ZrS2, sheet, +2% biaxial strain in its plane | DFT (r2SCAN) | electron affinity: 5.1 eV